* amorphous In-Zn oxide (In:Zn = 1:3), O atom (bonded to 3 In and 1 Zn; 2.63 Å from the defect) at an O vacancy holding two H (charge +2; as one H on metal and a hydroxyl; the missing O was bonded to 1 In and 3 Zn; nearest metals Zn at 2.0 Å, Zn at 2.3 Å, Zn at 2.4 Å, In at 2.4 Å and Zn at 3.2 Å): LAK on r2SCAN geometries (remark: such values missed their lab check; a learned potential made the glass; the sign means little, as η is near 1) ¹⁷O quadrupole coupling C_Q (eQV_zz/h) 3.06 MHz
* glassy Ga<sub>2</sub>O<sub>3</sub>, O atom (bonded to 3 Ga; 2.56 Å from the defect) at an O vacancy holding two H (charge +2; as one H on metal and a hydroxyl; the missing O was bonded to 3 Ga; nearest metals Ga at 1.8 Å, Ga at 1.9 Å, Ga at 2.4 Å, Ga at 3.1 Å and Ga at 3.5 Å): HSE06 on r2SCAN geometries (remark: such values missed their lab check; a learned potential made the glass) ¹⁷O quadrupole coupling C_Q (eQV_zz/h) 6.88 MHz
* amorphous InGaZnO<sub>4</sub> quenched at 270 K/ps, O atom (bonded to 1 In and 3 Zn at 1.94 to 2.13 Å), undefected host, quenched structure no. 1: HSE06 on r2SCAN geometries (remark: such values missed their lab check; a learned potential made the glass) ¹⁷O quadrupole coupling C_Q (eQV_zz/h) -2.37 MHz
* amorphous indium gallium zinc oxide with an atomic ratio of In:Ga:Zn = 4:2:3, O atom (bonded to 4 In at 2.12 to 2.37 Å), undefected host, quenched structure no. 1: r²SCAN (remark: such values missed their lab check; a learned potential made the glass) ¹⁷O quadrupole coupling C_Q (eQV_zz/h) -1.90 MHz, EFG asymmetry parameter η 0.61
* amorphous InGaO_x (In/Ga = 3/1), O atom (bonded to 2 In and 1 Ga; 3.75 Å from the defect) at interstitial H (charge -1; as a hydroxyl; nearest metals In at 2.7 Å, In at 2.7 Å, In at 2.7 Å, Ga at 2.8 Å and In at 3.2 Å): r²SCAN (remark: such values missed their lab check; a learned potential made the glass; metals trap two of the electrons, and in HSE06 such forms are almost never as stable as charge +1; includes a lasting rearrangement of the glass) ¹⁷O quadrupole coupling C_Q (eQV_zz/h) 3.19 MHz, EFG asymmetry parameter η 0.28
* amorphous indium gallium zinc oxide with an atomic ratio of In:Ga:Zn = 3:1:1, O atom (bonded to 4 In; to 3 In and 1 Ga without the defect; 2.18 Å from the defect) at an O vacancy holding one H (charge -1; as H on metal; the missing O was bonded to 3 In and 1 Ga; nearest metals Ga at 1.4 Å, In at 2.0 Å, In at 2.5 Å, In at 3.6 Å and Ga at 3.9 Å): LAK on r2SCAN geometries (remark: such values missed their lab check; a learned potential made the glass; metals trap two of the electrons, and in HSE06 such forms are almost never as stable as charge +1) ¹⁷O quadrupole coupling C_Q (eQV_zz/h) 3.36 MHz
* amorphous indium gallium zinc oxide with an atomic ratio of In:Ga:Zn = 1:1:2, O atom (bonded to 1 In and 3 Zn; 3.74 Å from the defect) at an O vacancy holding two H (charge 0; as two H on metals; the missing O was bonded to 1 In and 3 Zn; nearest metals Zn at 1.8 Å, In at 2.1 Å, Zn at 2.1 Å, Zn at 2.6 Å and Zn at 3.5 Å): r²SCAN (remark: such values missed their lab check; a learned potential made the glass) ¹⁷O quadrupole coupling C_Q (eQV_zz/h) 2.75 MHz, EFG asymmetry parameter η 0.30
* amorphous In-Ga-Zn oxide (In:Ga:Zn = 2:2:1), O atom (bonded to 1 In, 2 Ga and 1 Zn; to 1 In and 2 Ga without the defect; 3.43 Å from the defect) at interstitial H (charge -1; as H on metal; nearest metals Ga at 1.6 Å, In at 2.7 Å, Zn at 2.8 Å, In at 3.1 Å and Ga at 3.5 Å): HSE06 on r2SCAN geometries (remark: such values missed their lab check; a learned potential made the glass; usually not the lowest form at this charge; includes a lasting rearrangement of the glass) ¹⁷O quadrupole coupling C_Q (eQV_zz/h) 3.22 MHz
* amorphous GaZnO_x (Ga/Zn = 5/1), O atom (bonded to 3 Ga; to 2 Ga without the defect; 2.97 Å from the defect) at an O vacancy (charge 0; the missing O was bonded to 3 Ga; nearest metals Ga at 1.4 Å, Ga at 1.5 Å, Ga at 2.1 Å, Ga at 3.2 Å and Ga at 3.3 Å): LAK on r2SCAN geometries (remark: such values missed their lab check; a learned potential made the glass) ¹⁷O quadrupole coupling C_Q (eQV_zz/h) 5.75 MHz
* amorphous In-Ga-Zn oxide (In:Ga:Zn = 2:3:1), O atom (of a hydroxyl; neighbours Ga at 2.01 Å (which has 5 O), Zn at 2.05 Å (5 O), Ga at 2.14 Å (5 O); H at 1.000 Å; 1.0 Å from the defect) at interstitial H (charge -1; as a hydroxyl; nearest metals Zn at 2.5 Å, Ga at 2.5 Å, Ga at 2.6 Å, Ga at 2.8 Å and Ga at 3.2 Å): r²SCAN (remark: such values missed their lab check; a learned potential made the glass; metals trap two of the electrons, and in HSE06 such forms are almost never as stable as charge +1) ¹⁷O quadrupole coupling C_Q (eQV_zz/h) -4.79 MHz, EFG asymmetry parameter η 0.65
* amorphous indium gallium zinc oxide with an atomic ratio of In:Ga:Zn = 1:3:6, O atom (bonded to 1 In and 3 Zn; 3.27 Å from the defect) at an O vacancy holding one H (charge -1; as H on metal; the missing O was bonded to 2 Ga and 2 Zn; nearest metals Ga at 1.3 Å, Zn at 1.8 Å, Zn at 2.0 Å, Zn at 3.1 Å and Ga at 3.6 Å): r²SCAN (remark: such values missed their lab check; a learned potential made the glass; metals trap two of the electrons, and in HSE06 such forms are almost never as stable as charge +1; includes a lasting rearrangement of the glass) ¹⁷O quadrupole coupling C_Q (eQV_zz/h) -2.00 MHz, EFG asymmetry parameter η 0.80
* glassy In<sub>2</sub>O<sub>3</sub>, O atom (of a hydroxyl; neighbours In at 2.18 Å (which has 5 O), In at 2.20 Å (6 O), In at 2.25 Å (5 O); H at 0.972 Å; 0.97 Å from the defect) at interstitial H (charge +1; as a hydroxyl; nearest metals In at 2.6 Å, In at 2.6 Å, In at 2.7 Å, In at 3.1 Å and In at 3.3 Å): HSE06 on r2SCAN geometries (remark: such values missed their lab check; a learned potential made the glass) ¹⁷O quadrupole coupling C_Q (eQV_zz/h) -6.30 MHz, EFG asymmetry parameter η 0.54
* amorphous indium gallium zinc oxide with an atomic ratio of In:Ga:Zn = 2:1:3, O atom (bonded to 1 Ga and 3 Zn at 1.88 to 2.06 Å), undefected host, quenched structure no. 1: r²SCAN (remark: such values missed their lab check; a learned potential made the glass) ¹⁷O quadrupole coupling C_Q (eQV_zz/h) -1.48 MHz, EFG asymmetry parameter η 0.33
* amorphous indium gallium zinc oxide with an atomic ratio of In:Ga:Zn = 10:1:1, O atom (bonded to 4 In at 2.11 to 2.29 Å), undefected host, quenched structure no. 2: r²SCAN (remark: such values missed their lab check; a learned potential made the glass) ¹⁷O quadrupole coupling C_Q (eQV_zz/h) 2.20 MHz, EFG asymmetry parameter η 0.73
* amorphous indium gallium zinc oxide with an atomic ratio of In:Ga:Zn = 3:2:1, O atom (bonded to 1 In, 1 Ga and 1 Zn at 1.81 to 2.07 Å), undefected host, quenched structure no. 2: HSE06 on r2SCAN geometries (remark: such values missed their lab check; a learned potential made the glass) ¹⁷O quadrupole coupling C_Q (eQV_zz/h) 4.08 MHz
* amorphous In-Ga-Zn oxide (In:Ga:Zn = 2:1:1), O atom (bonded to 1 In, 1 Ga and 1 Zn at 1.84 to 2.09 Å), defect-free, quenched sample 3: LAK on r2SCAN geometries (remark: such values missed their lab check; a learned potential made the glass) ¹⁷O quadrupole coupling C_Q (eQV_zz/h) 5.25 MHz
* amorphous InZnO_x (In/Zn = 1/5), O atom (bonded to 4 Zn; to 1 In and 3 Zn without the defect; 2.23 Å from the defect) at interstitial H (charge -1; as a hydroxyl; nearest metals Zn at 2.4 Å, Zn at 2.5 Å, Zn at 2.5 Å, Zn at 2.5 Å and Zn at 2.6 Å): r²SCAN (remark: such values missed their lab check; a learned potential made the glass; it may ionize in a larger cell; metals trap two of the electrons, and in HSE06 such forms are almost never as stable as charge +1) ¹⁷O quadrupole coupling C_Q (eQV_zz/h) 1.95 MHz, EFG asymmetry parameter η 0.64
* amorphous InGaO_x (In/Ga = 2/1), O atom (bonded to 4 In at 2.20 to 2.27 Å), undefected host, quenched structure no. 1: LAK on r2SCAN geometries (remark: such values missed their lab check; a learned potential made the glass) ¹⁷O quadrupole coupling C_Q (eQV_zz/h) 2.42 MHz
* amorphous indium gallium zinc oxide with an atomic ratio of In:Ga:Zn = 3:1:2, O atom (bonded to 3 In, 1 Ga and 1 Zn; to 2 In, 1 Ga and 1 Zn without the defect; 2.77 Å from the defect) at an O vacancy holding one H (charge -1; as H on metal; the missing O was bonded to 3 In; nearest metals In at 1.5 Å, In at 2.2 Å, Ga at 2.5 Å, In at 2.7 Å and In at 3.5 Å): HSE06 on r2SCAN geometries (remark: such values missed their lab check; a learned potential made the glass; it may ionize in a larger cell; metals trap two of the electrons, and in HSE06 such forms are almost never as stable as charge +1; includes a lasting rearrangement of the glass) ¹⁷O quadrupole coupling C_Q (eQV_zz/h) -3.21 MHz
* amorphous In-Ga-Zn oxide (In:Ga:Zn = 1:2:1), O atom (bonded to 1 In and 2 Ga at 1.85 to 2.14 Å), defect-free, quenched sample 2: LAK on r2SCAN geometries (remark: such values missed their lab check; a learned potential made the glass) ¹⁷O quadrupole coupling C_Q (eQV_zz/h) 5.05 MHz
* amorphous indium gallium zinc oxide with an atomic ratio of In:Ga:Zn = 2:1:2, O atom (bonded to 1 In, 1 Ga and 2 Zn; 3.93 Å from the defect) at interstitial H (charge -1; as a hydroxyl; nearest metals Zn at 2.4 Å, In at 2.5 Å, Zn at 2.7 Å, Zn at 2.7 Å and In at 2.9 Å): HSE06 on r2SCAN geometries (remark: such values missed their lab check; a learned potential made the glass; metals trap two of the electrons, and in HSE06 such forms are almost never as stable as charge +1; includes a lasting rearrangement of the glass) ¹⁷O quadrupole coupling C_Q (eQV_zz/h) 1.29 MHz
* amorphous indium gallium zinc oxide with an atomic ratio of In:Ga:Zn = 5:1:3, O atom (bonded to 2 In and 1 Ga; 2.73 Å from the defect) at interstitial H (charge -1; as H on metal; nearest metals Zn at 1.7 Å, In at 1.8 Å, Zn at 2.6 Å, Zn at 3.1 Å and Ga at 3.2 Å): HSE06 on r2SCAN geometries (remark: such values missed their lab check; a learned potential made the glass; usually not the lowest form at this charge) ¹⁷O quadrupole coupling C_Q (eQV_zz/h) 5.05 MHz
* amorphous InZnO_x (In/Zn = 5/1), O atom (bonded to 3 In and 1 Zn; 2.79 Å from the defect) at an O vacancy (charge +2; the missing O was bonded to 3 In and 1 Zn; nearest metals Zn at 2.5 Å, In at 2.6 Å, In at 2.7 Å, In at 2.7 Å and In at 3.0 Å): r²SCAN (remark: such values missed their lab check; a learned potential made the glass; the sign means little, as η is near 1) ¹⁷O quadrupole coupling C_Q (eQV_zz/h) -1.13 MHz, EFG asymmetry parameter η 0.94
* amorphous indium gallium zinc oxide with an atomic ratio of In:Ga:Zn = 1:3:2, O atom (bonded to 3 Ga at 1.86 to 1.93 Å), undefected host, quenched structure no. 5: r²SCAN (remark: such values missed their lab check; a learned potential made the glass) ¹⁷O quadrupole coupling C_Q (eQV_zz/h) 5.74 MHz, EFG asymmetry parameter η 0.06
* amorphous InZnO_x (In/Zn = 1/2), O atom (bonded to 1 In and 3 Zn; 3.29 Å from the defect) at interstitial H (charge +1; as a hydroxyl; nearest metals Zn at 2.3 Å, Zn at 2.4 Å, In at 2.4 Å, Zn at 2.4 Å and In at 2.8 Å): HSE06 on r2SCAN geometries (remark: such values missed their lab check; a learned potential made the glass) ¹⁷O quadrupole coupling C_Q (eQV_zz/h) 3.40 MHz